Calculations on a Zn atom (bonded to 4 O and 1 H; to 4 O without the defect; 2.18 Å from the defect) at an O vacancy with one H 3.7 Å away (charge -1; as H on metal; the missing O was bonded to 1 In, 1 Ga and 2 Zn; the metals nearest to the vacant site are Ga at 1.2 Å, Ga at 1.7 Å, Ga at 2.8 Å, Zn at 3.0 Å and In at 3.3 Å) in amorphous InGaZnO4 quenched at 3 K/ps with LAK on r2SCAN geometries (remark: such values missed their lab check; a learned potential made the glass; it may ionize in a larger cell; metals trap two of the electrons, and in HSE06 such forms are almost never as stable as charge +1) yield a quadrupole coupling C_Q of ⁶⁷Zn of -36.3 MHz.

With HSE06 on r2SCAN geometries, we obtain for a Zn atom (bonded to 3 O and 1 H; to 4 O without the defect; 1.66 Å from the defect) at an O vacancy holding two H (charge 0; as two H on metals; the missing O was bonded to 2 Ga and 2 Zn; nearest metals Zn at 1.9 Å, Ga at 2.0 Å, Ga at 2.1 Å, Zn at 2.4 Å and Zn at 3.4 Å) in a-InGaZnO (In:Ga:Zn = 1:3:2) (remark: such values missed their lab check; a learned potential made the glass) a quadrupole coupling C_Q of ⁶⁷Zn of -18.3 MHz.

With r2SCAN meta-GGA, we obtain for a Zn atom (bonded to 5 O; 3.58 Å from the defect) at interstitial H (charge -1; as a hydroxyl; nearest metals Zn at 2.4 Å, Ga at 2.5 Å, Ga at 2.5 Å, Ga at 2.6 Å and Zn at 3.3 Å) in a-InGaZnO (In:Ga:Zn = 2:1:3) (remark: such values missed their lab check; a learned potential made the glass; metals trap two of the electrons, and in HSE06 such forms are almost never as stable as charge +1; includes a lasting rearrangement of the glass) a quadrupole coupling C_Q of ⁶⁷Zn of 16.0 MHz and a field-gradient asymmetry η of 0.41.

Calculations on a Zn atom (neighbours O at 1.99, 1.99, 2.01, 2.02 and 2.32 Å; nearest metal Zn at 3.02 Å; 2.21 Å from the defect) at interstitial H (charge +1; as a hydroxyl; nearest metals Zn at 2.2 Å, Ga at 2.5 Å, Zn at 2.5 Å, Zn at 2.9 Å and Ga at 3.0 Å) in amorphous Ga-Zn oxide (Ga:Zn = 1:2) with r2SCAN meta-GGA (remark: such values missed their lab check; a learned potential made the glass) yield a quadrupole coupling C_Q of ⁶⁷Zn of -7.7 MHz and a field-gradient asymmetry η of 0.39.

Calculations on a Zn atom (neighbours O at 1.82, 1.88 and 1.94 Å; nearest metal Ga at 2.72 Å; 3.38 Å from the defect) at an O vacancy (charge +2; the missing O was bonded to 1 In, 1 Ga and 2 Zn; nearest metals Ga at 2.5 Å, In at 2.6 Å, Zn at 2.6 Å, Zn at 3.4 Å and Ga at 3.5 Å) in a-InGaZnO (In:Ga:Zn = 1:2:1) with r2SCAN meta-GGA (remark: such values missed their lab check; a learned potential made the glass) yield a quadrupole coupling C_Q of ⁶⁷Zn of 50.9 MHz and a field-gradient asymmetry η of 0.67.

Calculations on a Zn atom (bonded to 4 O; 2.65 Å from the defect) at interstitial H (charge -1; as a hydroxyl; nearest metals Zn at 2.3 Å, Zn at 2.4 Å, Zn at 2.7 Å, In at 2.7 Å and In at 3.0 Å) in amorphous In-Zn oxide (In:Zn = 2:1) with HSE06 on r2SCAN geometries (remark: such values missed their lab check; a learned potential made the glass; it may ionize in a larger cell; metals trap two of the electrons, and in HSE06 such forms are almost never as stable as charge +1) yield a quadrupole coupling C_Q of ⁶⁷Zn of 31.6 MHz.

With r2SCAN meta-GGA, we obtain for a Zn atom (bonded to 4 O; 3.69 Å from the defect) at an O vacancy with one H 2.6 Å away (charge -1; as H on metal; the missing O was bonded to 2 In and 2 Zn; the metals nearest to the vacant site are In at 1.6 Å, In at 1.9 Å, Zn at 2.6 Å, Zn at 2.7 Å and Zn at 2.9 Å) in amorphous In-Ga-Zn oxide (In:Ga:Zn = 5:1:6) (remark: such values missed their lab check; a learned potential made the glass; it may ionize in a larger cell; metals trap two of the electrons, and in HSE06 such forms are almost never as stable as charge +1; the sign means little, as η is near 1) a quadrupole coupling C_Q of ⁶⁷Zn of 15.7 MHz and a field-gradient asymmetry η of 0.94.

With HSE06 on r2SCAN geometries, we obtain for a Zn atom (bonded to 4 O; 3.89 Å from the defect) at an O vacancy (charge 0; the missing O was bonded to 2 Ga and 2 Zn; nearest metals Ga at 1.5 Å, Ga at 1.6 Å, Zn at 2.5 Å, Zn at 2.8 Å and Zn at 3.3 Å) in a-InGaZnO (In:Ga:Zn = 1:1:4) (remark: such values missed their lab check; a learned potential made the glass; includes a lasting rearrangement of the glass) a quadrupole coupling C_Q of ⁶⁷Zn of -11.7 MHz.

Calculations on a Zn atom (bonded to 4 O; 3.28 Å from the defect) at interstitial H (charge -1; as a hydroxyl; nearest metals Zn at 2.2 Å, Zn at 2.4 Å, Ga at 2.5 Å, Ga at 3.0 Å and Ga at 3.0 Å) in amorphous Ga-Zn mixed oxide with a molar Ga-to-Zn ratio of 1:1 with r2SCAN meta-GGA (remark: such values missed their lab check; a learned potential made the glass; metals trap two of the electrons; includes a lasting rearrangement of the glass) yield a quadrupole coupling C_Q of ⁶⁷Zn of 25.7 MHz and a field-gradient asymmetry η of 0.80.

Calculations on a Zn atom (bonded to 4 O; to 3 O without the defect; 3.62 Å from the defect) at an O vacancy with one H 2.1 Å away (charge -1; as H on metal; the missing O was bonded to 2 In and 2 Zn; the metals nearest to the vacant site are Zn at 1.7 Å, In at 2.0 Å, Zn at 2.3 Å, In at 2.6 Å and Zn at 2.6 Å) in amorphous In-Zn oxide (In:Zn = 1:3) with HSE06 on r2SCAN geometries (remark: such values missed their lab check; a learned potential made the glass; it may ionize in a larger cell; metals trap two of the electrons, and in HSE06 such forms are almost never as stable as charge +1) yield a quadrupole coupling C_Q of ⁶⁷Zn of 37.4 MHz.

With HSE06 on r2SCAN geometries, we obtain for a Zn atom (bonded to 4 O; 2.24 Å from the defect) at an O vacancy (charge +2; the missing O was bonded to 1 Ga and 3 Zn; nearest metals Zn at 2.2 Å, Zn at 2.3 Å, Zn at 2.3 Å, Ga at 2.7 Å and Zn at 3.2 Å) in a-InGaZnO (In:Ga:Zn = 1:1:2) (remark: such values missed their lab check; a learned potential made the glass) a quadrupole coupling C_Q of ⁶⁷Zn of 48.4 MHz.

With r2SCAN meta-GGA, we obtain for a Zn atom (bonded to 4 O and 1 H; to 4 O without the defect; 2.16 Å from the defect) at interstitial H (charge -1; as H on metal; nearest metals Ga at 1.5 Å, Zn at 2.2 Å, Ga at 2.7 Å, Ga at 3.2 Å and Zn at 3.7 Å) in amorphous Ga-Zn oxide (Ga:Zn = 2:1) (remark: such values missed their lab check; a learned potential made the glass; usually not the lowest form at this charge) a quadrupole coupling C_Q of ⁶⁷Zn of -18.1 MHz and a field-gradient asymmetry η of 0.89.

Calculations on a Zn atom (bonded to 4 O; 3.94 Å from the defect) at an O vacancy holding two H (charge +2; as one H on metal and a hydroxyl; the missing O was bonded to 4 Zn; nearest metals Zn at 1.9 Å, Zn at 2.0 Å, Zn at 2.2 Å, Zn at 2.4 Å and Zn at 2.7 Å) in amorphous In-Zn oxide (In:Zn = 1:5) with HSE06 on r2SCAN geometries (remark: such values missed their lab check; a learned potential made the glass; the sign means little, as η is near 1) yield a quadrupole coupling C_Q of ⁶⁷Zn of 20.5 MHz.

With HSE06 on r2SCAN geometries, we obtain for a Zn atom (bonded to 4 O and 1 H; to 4 O without the defect; 1.78 Å from the defect) at interstitial H (charge -1; as H on metal; nearest metals Zn at 1.7 Å, Zn at 1.8 Å, Zn at 2.8 Å, Zn at 3.3 Å and Zn at 3.4 Å) in amorphous Ga-Zn mixed oxide with a molar Ga-to-Zn ratio of 1:5 (remark: such values missed their lab check; a learned potential made the glass; usually not the lowest form at this charge) a quadrupole coupling C_Q of ⁶⁷Zn of 15.4 MHz.

With r2SCAN meta-GGA, we obtain for a Zn atom (neighbours O at 2.03, 2.09, 2.10 and 2.15 Å; H at 1.76 Å; nearest metal Zn at 2.79 Å; 1.76 Å from the defect) at interstitial H (charge -1; as H on metal; nearest metals Zn at 1.8 Å, In at 2.0 Å, In at 3.3 Å, In at 3.3 Å and In at 3.4 Å) in amorphous In-Zn mixed oxide with a molar In-to-Zn ratio of 5:1 (remark: such values missed their lab check; a learned potential made the glass; usually not the lowest form at this charge) a quadrupole coupling C_Q of ⁶⁷Zn of 12.0 MHz and a field-gradient asymmetry η of 0.08.

Calculations on a Zn atom (bonded to 5 O; 2.60 Å from the defect) at an O vacancy holding one H (charge +1; as H on metal; the missing O was bonded to 3 Ga and 1 Zn; nearest metals Ga at 1.8 Å, Ga at 2.0 Å, Ga at 2.4 Å, Zn at 2.6 Å and Ga at 3.6 Å) in a-InGaZnO (In:Ga:Zn = 1:4:1) with LAK on r2SCAN geometries (remark: such values missed their lab check; a learned potential made the glass) yield a quadrupole coupling C_Q of ⁶⁷Zn of -30.7 MHz.